HSE06 (partly with r2SCAN force constants) + T-matrix and Boltzmann transport run on 3C-carborundum in F-43m, cubic, boron-for-carbon substitution (BC), 1×10²⁰ cm⁻³ of defects in the -1 charge state, neglecting phonon-carrier scattering (remark: the same calculation in r2SCAN missed its lab check on dopants that give free carriers; the defect's scattering is probably a little low; the change in the bonds probably reaches beyond the atoms calculated) finished: lattice contribution to thermal conductivity at 300 K including boundary scattering with Lb = 20 nm = 37.5 W/mK, lattice contribution to thermal conductivity at 300 K including boundary scattering with Lb = 100 nm = 110 W/mK, lattice contribution to thermal conductivity at 300 K including boundary scattering with Lb = 1000 nm = 263 W/mK
r2SCAN on HSE06 geometries run on alpha-quartz silicon(IV) oxide in P3221, trigonal, lead-for-silicon substitution (PbSi), charge +1, spin 1/2, about C1 symmetry, nucleus: O with 1 Si at 1.70 Å and 1 Pb at 2.21 Å, with the most spin (remark: HSE06, which gave the structure, may spread the hole too far; in a test radical the isotropic part was over 25% off the all-electron value) finished: ¹⁷O isotropic hyperfine coupling constant = -75.4 MHz, ¹⁷O dipolar hyperfine coupling T (A∥ = a_iso + 2T) = -101 MHz
ωB97M-V//ωB97X-D3(BJ) run on gas-phase oxidative addition NbCp(CO)3 + SiH4 → NbH(SiH3)Cp(CO)3 (remark: this method missed its lab check on transition metals' reaction enthalpies) finished: ΔH of reaction at 298 K = -113.9 kJ/mol, ΔrG(100 °C, 1 bar) = -58.7 kJ/mol, ΔrG(200 °C, 1 bar) = -44.0 kJ/mol, ΔrG(300 °C, 1 bar) = -29.5 kJ/mol, ΔrG(400 °C, 1 bar) = -15.3 kJ/mol
r2SCAN+rVV10 run on clean Si0.5Ge0.5(001)-2×1, band of the wag of AsH2 bonded to Si (one mode per cell) at the reacting site after the step AsH3(g) → AsH2* + H* (at the two atoms of one dimer (bare Si and bare Si)), 2.5 nm² cell (remark: not checked against measurements; this method's intensities are noisy on Si and Ge, and weak ones by twofold or more; the product may have lower forms) finished: IR intensity per cell with the field normal to the surface = 4.8 km/mol
scalar-relativistic Hartree-Fock run on an isolated pair of neutral Zr and Pt atoms, lowest electronic state found, relative to the separate atoms (remark: not checked against measurements) finished: interaction energy at a separation of 0.8 Å = 664.8 eV, interaction energy at a separation of 0.9 Å = 398.1 eV, interaction energy at a separation of 1 Å = 241.3 eV
transition-state theory on rev-vdW-DF2//r2SCAN+rVV10 run on bare WC(0001), ending in W, HfCl4 adsorbed, 0.88 nm² cell, gas at 10 Pa (remark: not checked against measurements; a lower, reacted state exists; the adsorbed molecule has a nearly broken bond) finished: log10 of the equilibrium fractional coverage of the molecular (non-dissociated) precursor state at 250 °C, ignoring its reactions = 0.0
r2SCAN with HSE06 band edges + a polaron self-interaction correction run on ordered In0.125Al0.875N in Cm, monoclinic, beryllium-for-aluminum substitution (BeAl), ordered-alloy cell, site 4b, N coordination number 4, mean interatomic distance to these N atoms 1.89 Å (remark: such peaks were too low in GaN; this method missed its lab check on levels) finished: emission peak energy for radiative electron capture in charge state 0 = 2.21 eV
r2SCAN + Boltzmann transport with a constant mean free path run on L21 Ru2NbAl, relaxed using the r2SCAN functional (remark: this method missed its lab check; its Fermi surface is small, so slight doping could change this greatly; it has a gap, or nearly one, in some functional, so may be no metal; the bands' parts of the mean Hall coefficient nearly cancel, so unequal scattering could change even its sign) finished: normal Hall coefficient at 295 K (low field, negative for n-type conduction) = -18.4 ×10⁻¹⁰ m³/C
RPBE at r2SCAN's lattice run on monoclinic zirconium oxide in P21/c, monoclinic, interstitial hydrogen (H_i), C1-symmetric defect with net charge -1 finished: average H–Zr bond length over 2 bonds to the defect H = 2.004 Å
CCSD(T)//PBE0-D3(BJ) run on gas-phase reaction InI3 + NH3 → InI2(NH2) + HI (remark: not checked against measurements) finished: enthalpy change of the reaction at 298 K = 122.5 kJ/mol
r2SCAN+SOC + Boltzmann transport with a constant mean free path run on antiperovskite La3InC, relaxed using the r2SCAN functional (remark: not checked against measurements) finished: orbital MR (B ⊥ I, Bλ = 100 T nm, three-axis average) = 4.5 %, orbital MR (B ⊥ I, Bλ = 1000 T nm, three-axis average) = 99 %, longitudinal orbital magnetoresistance Δρ/ρ at Bℓ = 100 T nm, averaged over three axes = 2.2 %, longitudinal orbital magnetoresistance Δρ/ρ at Bℓ = 1000 T nm, averaged over three axes = 21 %
ωB97M-V with measured sublimation enthalpies run on reaction MoH2Cp2(g) + 10 H2O(g) → Mo(s) + 10 CO(g) + 16 H2(g) (remark: this method missed its lab check) finished: ΔrH(298 K) = 10.87 eV
HSE06 ΔSCF run on Si3N4 on the polar planes of GaN, N atom (bonded to 2 Si at 1.74 to 1.78 Å and 1 Ga at 1.83 Å; 3.0 Å from the defect's centre; 1.1 Å into the amorphous Si3N4 from the interface at the Ga face (0001) of GaN) at an N vacancy (charge +3; 1.4 Å into the GaN from the interface at the Ga face (0001) of GaN) in a stack (remark: atoms' shifts narrowly missed their lab check; one small model of the interface) finished: N 1s core-level shift relative to the same atom in the defect-free structure = 1.64 eV
r2SCAN+rVV10 run on GaN(0001):H, reaction H* + H* → H2(g) (recombinative desorption) at two neighbouring top atoms (B-H and Ga-H), H coverage of 3/4 monolayer, surface supercell of 1.05 nm² finished: q_Bader of the reacting Ga atom at the TS = 0.89 e, q_Bader of the reacting B atom at the TS = 2.08 e
DFT-PBEsol run on interstitial O in a stack of amorphous Al2O3 sandwiched between W(110) electrodes, with an excess of 6.2 O per nm², at interface 2, 1.3 Å away from the last atomic plane of the electrode, 8.8×10¹³ cm⁻² (remark: one site in one model; only its sign was checked against measurements) finished: electron barrier shift (positive for an increase in effective work function) = 0.06 eV
r2SCAN+rVV10 run on EtCOOH adsorbed on bare monoclinic WO3(001), undissociated, 0.92 molecules/nm² finished: Bader charge on the adsorbate (net, positive for electron loss) = 0.08 e, vacuum level shift upon adsorption = -0.82 eV
PBEsol + Landauer transport run on Σ33 (714)[11-2] symmetric tilt grain boundary in fcc Ir (remark: the same calculation in r2SCAN missed its lab check) finished: specific resistance (resistance × area) = 0.535 fΩ m², mean electron reflectance = 52.4 %, Landauer conductance per unit cross-sectional area = 0.9786 ×10¹⁵ S/m²
RPBE on rescaled rev-vdW-DF2 geometries run on one C atom filling a single Ti vacancy 5.1 Å beneath the Si/Ti-terminated (0001) facet of Ti5Si3, off-site relaxation of C (remark: the same calculation in rev-vdW-DF2 missed its lab check on pure metals) finished: substitutional defect formation energy (μ_C from gaseous CH4 minus 2 H2, μ_Ti from bulk solid Ti) = 3.68 eV
LAK run on Zr5AlSb3 in P63/mcm, hexagonal, relaxed using the r2SCAN functional finished: G/A (ballistic) across (0001) = 0.239 ×10¹⁵ S/m², G/A (ballistic) across (10-10) = 0.229 ×10¹⁵ S/m², G/A (ballistic) across (11-20) = 0.227 ×10¹⁵ S/m², G/A (ballistic) across (10-11) = 0.242 ×10¹⁵ S/m²
DD-PBE0 on HSE06 geometries run on HfSiO4 in I41/amd, interstitial H, charge 0, spin 1/2, about C2 symmetry, nucleus: Hf with 8 O at 2.11 to 2.29 Å, 2.87 Å from the atom with the most spin, mean of 2 alike (remark: this charge is never the stable one; the isotropic part lacks core polarization) finished: Hf-177 isotropic HFCC = -3.25 MHz, dipolar ¹⁷⁷Hf hyperfine coupling constant T (A∥ = a_iso + 2T) = -0.07 MHz
harmonic transition-state theory on optB88-vdW//rev-vdW-DF2 run on the reaction Si3H8* → SiH3SiH2* + SiH3* on Si-terminated IrSi(011) (axes b < a < c) (remark: the same calculation in rev-vdW-DF2 missed its lab check on barriers; an adsorbate has partly split; it probably has a faster way to split; only an estimate, as no saddle converged) finished: log10 of the reverse reaction rate per site in s⁻¹ at unit coverages and 300 °C = -11.3
r2SCAN-D4//ωB97X-D3(BJ) run on gas-phase ion-pair formation e⁻ + MoCl2(NCMe)2 → MoCl(NCMe)2⁺ + Cl⁻ + e⁻, NCMe: acetonitrile (remark: not checked against measurements) finished: thermochemical threshold Eth(0 K) = 6.10 eV
harmonic transition-state theory on optB88-vdW//rev-vdW-DF2 run on surface reaction RuO3(OH)(ads) + H(ads) → RuO3(ads) + H2O(ads) on Ru(10-15) (remark: the same calculation in rev-vdW-DF2 missed its lab check on barriers; the saddle is only one stage's, and another may be higher; DFT didn't follow the whole path) finished: log10 of the site-normalized forward rate constant in s⁻¹ at unit coverages, 200 °C = 1.4, log10 of the site-normalized forward rate constant in s⁻¹ at unit coverages, 300 °C = 3.5, log10 of the site-normalized forward rate constant in s⁻¹ at unit coverages, 400 °C = 5.1, log10 of the reverse reaction rate per site in s⁻¹ at unit coverages and 300 °C = 4.8
B2GP-PLYP-D3(BJ)//ωB97X-D3(BJ) run on dissociative electron attachment to gas-phase SiF2ClBr yielding Br⁻ and SiF2Cl (remark: not checked against measurements) finished: thermochemical threshold Eth(0 K) = 0.85 eV
r2SCAN ΔSCF run on hexagonal gallium mononitride, complex of interstitial fluorine and a gallium vacancy (F_i–V_Ga), charge -2, atom: N with 1 F at 1.47 Å and 3 Ga at 1.95 to 1.96 Å, 1.5 Å from the defect (remark: such values missed their lab check) finished: N 1s XPS chemical shift relative to the defect-free host = 1.32 eV, initial-state contribution to the N 1s core-level shift relative to the perfect crystal = 1.26 eV, final-state relaxation contribution to the N 1s BE shift from the perfect-lattice value = 0.06 eV
LAK ΔSCF on r2SCAN geometries run on amorphous mixed oxide of indium, gallium and zinc in the atomic proportions 4:2:3, In atom (neighbours O at 2.10, 2.11, 2.16, 2.38 and 2.40 Å; H at 1.88 Å; nearest metal Zn at 2.82 Å; 1.88 Å from the defect) at interstitial H (charge -1; as H on metal; nearest metals In at 1.9 Å, Ga at 2.0 Å, Ga at 2.1 Å, Ga at 2.8 Å and Zn at 3.4 Å) (remark: not checked against measurements; a learned potential made the glass; usually not the lowest form at this charge; without the cell's charged background, about 0.2 eV higher per unit of positive charge) finished: In 3d binding energy relative to the average for indium in the defect-free film = -0.09 eV
r2SCAN-D4//ωB97X-D3(BJ) run on the gas-phase dissociation IrMeF3 → IrF3 + CH3 (remark: not checked against measurements; a ground state's spin is unsure) finished: BDE(0 K) = 2.31 eV
DFT (LDA) run on wurtzite GaN with Sc on 33.3% of the cation sites, (0001) film at -1% biaxial strain, one quasi-random Ga32Sc16N48 cell, lowest unconstrained path found for polarization reversal in 48 formula units (remark: not checked against measurements) finished: polarisation switching barrier = 89.5 meV per formula unit
r2SCAN+rVV10 run on AlCl3 on the Si(100)-(2×1):H surface, one H on every dimer atom, undissociated, 0.85 molecules/nm² finished: min. d(Al–H), adsorbate Al to surface H = 1.80 Å, largest change in aluminum-chlorine bond length on adsorption = 0.036 Å
r2SCAN+rVV10 run on Mg/Sb-substituted TiO2 with the α-PbO2 crystal structure (1 Ti-site Mg and 2 Ti-site Sb per 8 f.u.), relaxed to zero stress, lowest-energy configuration sampled, SG C2 (remark: not checked against measurements; the α-PbO2-type cell's phonons weren't tested) finished: smallest of the lattice parameters a, b and c = 4.573 Å, second-longest lattice constant = 4.969 Å, longest lattice parameter = 5.559 Å, formula unit volume Vfu = 31.58 Å3, maximum displacement d_max from ideal sites = 0.14 Å
r2SCAN + Boltzmann transport with a constant mean free path run on LaNiSi in I41md, tetragonal, relaxed using the r2SCAN functional (remark: this method missed its lab check; a component's sign depends on the scattering that is assumed) finished: ordinary Hall coefficient R0 at 295 K in a weak field parallel to a (negative for electron-like carriers) = 2.92 ×10⁻¹⁰ m³/C, ordinary part of the weak-field Hall coefficient at 295 K for H//c (RH < 0 if electron-like) = -1.15 ×10⁻¹⁰ m³/C, ordinary Hall effect (OHE) coefficient averaged over orientations at 295 K (weak field, negative for electrons) = 1.56 ×10⁻¹⁰ m³/C
ωB97M-V//ωB97X-D3(BJ) run on the gas-phase ion-pair formation e⁻ + Rh(acac)(C2H4)2 → Rh(C2H4)2⁺ + acac⁻ + e⁻, acac: acetylacetonato (remark: not checked against measurements; a ground state's spin is unsure) finished: thermochemical threshold Eth(0 K) = 7.87 eV